DFT results

Q: What does ωB97M-V/C-PCM//B3LYP-D4 give for the aqueous cleavage of the Si-O bond of Si(OH)3-OSiH3 (a cluster model of SiO2) by HO2⁻ (keeping its O-O bond) (3 further explicit waters, etchant at 1 mol/L, associative path) (remark: this method missed its lab check; the change with temperature is unreliable)?
A: The log10 of the reaction rate per bond in 1/s from the Eyring equation at 80 °C with 1 M etchant is 3.8.

Task: estimate the PBE0-D3(BJ)/SMD//B3LYP-D4 result for B–O bond breaking by OH⁻(aq) in the B(OH)2-OSi(OH)3 cluster model of borosilicate glass (explicit solvation by 3 further H2O, 1 mol dm⁻³ etchant, by an associative mechanism) (remark: this method missed its lab check; the change with temperature is unreliable).
Answer: log10 of the reaction rate per bond in 1/s from the Eyring equation at 80 °C with 1 M etchant 5.8

Q: What does ωB97M-V/C-PCM//B3LYP-D4 give for the aqueous cleavage of the Y-O bond of YCl2(H2O)-OY(OH)2(H2O) (a cluster model of Y2O3) by HF2⁻ (3 further explicit waters, etchant at 1 mol/L, a path on which the metal first binds the new group) (remark: this method missed its lab check; the change with temperature is unreliable; the metal has fewer neighbors than in many solids, so may react far more easily than its film; the metal may hold too few waters; ωB97M-V's barriers on metals are below measured ones; forms with a further bridge, which can be much lower, were left out)?
A: The log10 of the reaction rate per bond in 1/s from the Eyring equation at 80 °C with 1 M etchant is 2.5.

Task: estimate the ωB97M-V/C-PCM//B3LYP-D4 result for the aqueous-phase oxidation of Ge(GeH3)(SiH3)(OH)-SiH3 (a model cluster for SiGe) with H2O2 at the Ge-Si bond (reactants plus 3 explicit H2O, etchant conc. 1 M, multistep oxidative route) (remark: this method missed its lab check; the change with temperature is unreliable; ωB97M-V's barriers for Ge and SiGe are far above those from measured etch rates).
Answer: log10 of the reaction rate per bond in 1/s from the Eyring equation at 80 °C with 1 M etchant -1.3

Task: estimate the LC-ωPBE-D3(BJ)/SMD//B3LYP-D4 result for the aqueous cleavage of the Si-C bond of SiF3-CH3 (a cluster model of a low-k organosilicate) by F⁻ (no further explicit waters, etchant at 1 mol/L, associative path) (remark: this method missed its lab check; the change with temperature is unreliable; rough, as its top isn't a saddle; B3LYP-D4 and ωB97M-V disagree, so the saddle may be misplaced; with so few waters the separated reactants lie too high, so the etchant seems too reactive).
Answer: log10 of the reaction rate per bond in 1/s from the Eyring equation at 80 °C with 1 M etchant -26.1

Q: What does PBE0-D3(BJ)/SMD//B3LYP-D4 give for the aqueous cleavage of the Si-H bond of Si(SiH3)3-H (a cluster model of silicon) by water (helped by F⁻) (3 further explicit waters, etchant at 1 mol/L, associative path) (remark: this method missed its lab check; the change with temperature is unreliable)?
A: The log10 of the reaction rate per bond in 1/s from the Eyring equation at 80 °C with 1 M etchant is -8.3.

Task: estimate the LC-ωPBE-D3(BJ)/SMD//B3LYP-D4 result for the aqueous-phase oxidation of GeH2(OH)-SnH3 (a model cluster for GeSn) with H2O2 at the Ge-Sn bond (microsolvated by 3 additional waters, 1 mol/L etchant, concerted oxidation) (remark: this method missed its lab check; the change with temperature is unreliable; B3LYP-D4 and ωB97M-V disagree, so the saddle may be misplaced).
Answer: log10 of the reaction rate per bond in 1/s from the Eyring equation at 80 °C with 1 M etchant -15.5

Task: estimate the ωB97M-V/C-PCM//B3LYP-D4 result for Ge–H bond oxidation in Ge(GeH3)2(OH)-H (Ge cluster model) by aqueous HO2⁻ (microsolvated by 3 additional waters, 1 mol/L etchant, concerted oxidation) (remark: this method missed its lab check; the change with temperature is unreliable; B3LYP-D4 and ωB97M-V disagree, so the saddle may be misplaced; probably too high, as this functional overestimates saddles with a long O-O bond; ωB97M-V's barriers for Ge and SiGe are far above those from measured etch rates).
Answer: log10 of the reaction rate per bond in 1/s from the Eyring equation at 80 °C with 1 M etchant -8.3

Q: What does PBE0-D3(BJ)/SMD//B3LYP-D4 give for Si–Ge bond cleavage in SiH(SiH3)2-GeH3 (a cluster model of SiGe) by HF2⁻ in aqueous solution (explicit solvation by 3 further H2O, 1 mol dm⁻³ etchant, by an associative mechanism) (remark: this method missed its lab check; the change with temperature is unreliable; a lower path may exist; ωB97M-V's barriers for Ge and SiGe are far above those from measured etch rates)?
A: The log10 of the reaction rate per bond in 1/s from the Eyring equation at 80 °C with 1 M etchant is -6.5.

Q: What does PBE0-D3(BJ)/SMD//B3LYP-D4 give for W–O bond cleavage in WO2(OH)-OWO2OH (a cluster model of WO3) by NH3 in aqueous solution (3 additional explicit water molecules, 1 M etchant, pathway in which the metal first binds the incoming group) (remark: this method missed its lab check; the change with temperature is unreliable; the metal has fewer neighbors than in many solids, so may react far more easily than its film; the metal may hold too few waters; ωB97M-V's barriers on metals are below measured ones; forms with a further bridge, which can be much lower, were left out)?
A: The log10 of the reaction rate per bond in 1/s from the Eyring equation at 80 °C with 1 M etchant is 1.5.

Q: What does r²SCAN-D4/SMD//B3LYP-D4 give for aqueous Si–N cleavage of the Si(NH2)(OH)2-NH2 cluster model of SiN_x with water as the reactant and H3PO4 as the promoter (explicit solvation by 3 further H2O, 1 mol dm⁻³ etchant, by an associative mechanism) (remark: this method missed its lab check; the change with temperature is unreliable; ωB97M-V's Si-N barriers are far below those from measured etch rates)?
A: The log10 of the reaction rate per bond in 1/s from the Eyring equation at 80 °C with 1 M etchant is 8.5 and the log10 of the reaction rate per bond in 1/s from the Eyring equation at 160 °C with 1 M etchant is 9.4.

Task: estimate the ωB97M-V/C-PCM//B3LYP-D4 result for the aqueous cleavage of the Si-H bond of Si(SiH3)3-H (a cluster model of silicon) by HO2⁻ (keeping its O-O bond) (explicit solvation by 3 further H2O, 1 mol dm⁻³ etchant, by an associative mechanism) (remark: this method missed its lab check; the change with temperature is unreliable).
Answer: log10 of the reaction rate per bond in 1/s from the Eyring equation at 80 °C with 1 M etchant 0.1

Q: What does DLPNO-CCSD(T)/CBS//B3LYP-D4 plus ωB97M-V/SMD solvation give for the aqueous cleavage of the Ge-H bond of GeF3-H by HF2⁻ (3 further explicit waters, etchant at 1 mol/L, associative path) (remark: this method missed its lab check; the change with temperature is unreliable; ωB97M-V's barriers for Ge and SiGe are far above those from measured etch rates)?
A: The log10 of the reaction rate per bond in 1/s from the Eyring equation at 80 °C with 1 M etchant is 2.6.

Task: estimate the ωB97M-V/C-PCM//B3LYP-D4 result for the aqueous cleavage of the Si-Si bond of Si(SiH3)(OH)2-SiH3 (a cluster model of silicon) by water (helped by ethylenediamine) (3 further explicit waters, etchant at 1 mol/L, associative path) (remark: this method missed its lab check; the change with temperature is unreliable).
Answer: log10 of the reaction rate per bond in 1/s from the Eyring equation at 80 °C with 1 M etchant 3.3

Q: What does PBE0-D3(BJ)/SMD//B3LYP-D4 give for the aqueous Ge(SiH3)(OH)2-SiH3 + F⁻ reaction (Ge–Si cleavage, SiGe cluster model) (explicit solvation by 2 further H2O, 1 mol dm⁻³ etchant, by an associative mechanism) (remark: this method missed its lab check; the change with temperature is unreliable; ωB97M-V's barriers for Ge and SiGe are far above those from measured etch rates)?
A: The log10 of the reaction rate per bond in 1/s from the Eyring equation at 80 °C with 1 M etchant is -4.6.

Q: What does PBE0-D3(BJ)/SMD//B3LYP-D4 give for the aqueous oxidation of the Si-H bond of Si(OSiH3)3-H (a cluster model of silicon's native oxide) by peracetic acid with HF (3 further explicit waters, etchant at 1 mol/L, its parts already together, multistep oxidation) (remark: this method missed its lab check; the change with temperature is unreliable)?
A: The log₁₀(k_TST/s⁻¹) per bond (80 °C, [preassociated etchant] = 1 M) is -3.1.

Q: What does DLPNO-CCSD(T)/CBS//B3LYP-D4 plus ωB97M-V/SMD solvation give for the silicon nitride wet-etch step in which aqueous H3O⁺ breaks the Si-N bond of the model cluster Si(NH2)3-NH2 by acid hydrolysis (explicit solvation by 3 further H2O, 1 mol dm⁻³ etchant, by an associative mechanism) (remark: this method missed its lab check; the change with temperature is unreliable; ωB97M-V's Si-N barriers are far below those from measured etch rates)?
A: The log10 of the reaction rate per bond in 1/s from the Eyring equation at 80 °C with 1 M etchant is 6.6 and the log10 of the reaction rate per bond in 1/s from the Eyring equation at 160 °C with 1 M etchant is 8.0.

Q: What does PBE0-D3(BJ)/SMD//B3LYP-D4 give for the aqueous cleavage of the Ti-N bond of Ti(OH)3-NHTi(OH)3 (a cluster model of the oxidised surface of a nitride of Ti) by acetic acid (3 further explicit waters, etchant at 1 mol/L, a path on which the metal first binds the new group) (remark: this method missed its lab check; the change with temperature is unreliable; a lower path may exist; the metal has fewer neighbors than in many solids, so may react far more easily than its film; the metal may hold too few waters; ωB97M-V's barriers on metals are below measured ones; forms with a further bridge, which can be much lower, were left out)?
A: The log10 of the reaction rate per bond in 1/s from the Eyring equation at 80 °C with 1 M etchant is 10.1.

Q: What does ωB97M-V/C-PCM//B3LYP-D4 give for Si–O bond cleavage in Si(OH)2F-OSiH3 (a cluster model of SiO2) by NH2O⁻ in aqueous solution (explicit solvation by 3 further H2O, 1 mol dm⁻³ etchant, by an associative mechanism) (remark: this method missed its lab check; the change with temperature is unreliable)?
A: The log10 of the reaction rate per bond in 1/s from the Eyring equation at 80 °C with 1 M etchant is 3.4.

Task: estimate the ωB97M-V/C-PCM//B3LYP-D4 result for the aqueous cleavage of the Ge-H bond of GeH(GeH3)2-H (a cluster model of germanium) by water (helped by H3PO4) (with 3 extra water molecules treated explicitly, 1 mol L⁻¹ etchant, direct pathway involving no adduct) (remark: this method missed its lab check; the change with temperature is unreliable; ωB97M-V's barriers for Ge and SiGe are far above those from measured etch rates).
Answer: log10 of the reaction rate per bond in 1/s from the Eyring equation at 80 °C with 1 M etchant -14.6 and log10 of the reaction rate per bond in 1/s from the Eyring equation at 160 °C with 1 M etchant -11.3

Q: What does r²SCAN-D4/SMD//B3LYP-D4 give for the aqueous oxidation of the Ga-N bond of Ga(OH)2(H2O)-NH2 (a cluster model of GaN) by H2O2 (3 further explicit waters, etchant at 1 mol/L, multistep oxidation) (remark: this method missed its lab check; the change with temperature is unreliable; the metal has fewer neighbors than in many solids, so may react far more easily than its film; the metal may hold too few waters; ωB97M-V's barriers on metals are below measured ones)?
A: The log10 of the reaction rate per bond in 1/s from the Eyring equation at 80 °C with 1 M etchant is -4.5.

Task: estimate the ωB97M-V/C-PCM//B3LYP-D4 result for the aqueous cleavage of the Zn-O bond of Zn(OH)(H2O)2-OGa(OH)2(H2O) (a cluster model of an oxide of In, Ga, Zn or Sn, such as IGZO or ITO) by HF with H3O⁺ (reactants plus 3 explicit H2O, preformed etchant complex conc. 1 M, incoming group attaches to the metal first) (remark: this method missed its lab check; the change with temperature is unreliable; the metal has fewer neighbors than in many solids, so may react far more easily than its film; the metal may hold too few waters; ωB97M-V's barriers on metals are below measured ones; forms with a further bridge, which can be much lower, were left out).
Answer: log₁₀(k_TST/s⁻¹) per bond (80 °C, [preassociated etchant] = 1 M) 8.3

Task: estimate the ωB97M-V/C-PCM//B3LYP-D4 result for the aqueous cleavage of the Ti-N bond of Ti(NH2)3-NHTi(NH2)3 (a cluster model of a nitrogen-rich nitride of Ti) by water (hydrolysis pathway, in pure water, 3 extra water molecules treated explicitly) (remark: this method missed its lab check; the change with temperature is unreliable; the metal has fewer neighbors than in many solids, so may react far more easily than its film; the metal may hold too few waters; ωB97M-V's barriers on metals are below measured ones; forms with a further bridge, which can be much lower, were left out).
Answer: log10 of the per-bond transition state theory rate in s⁻¹ at 80 °C in pure H2O 7.6 and log10 of the per-bond transition state theory rate in s⁻¹ at 160 °C in pure H2O 8.5

Task: estimate the PBE0-D3(BJ)/SMD//B3LYP-D4 result for the aqueous cleavage of the Si-N bond of Si(NH2)2F-NHSiH3 (a cluster model of silicon nitride) by water (4 further explicit waters, in pure water, associative path) (remark: this method missed its lab check; the change with temperature is unreliable; ωB97M-V's Si-N barriers are far below those from measured etch rates).
Answer: log10 of the per-bond transition state theory rate in s⁻¹ at 80 °C in pure H2O 3.7 and log10 of the per-bond transition state theory rate in s⁻¹ at 160 °C in pure H2O 3.4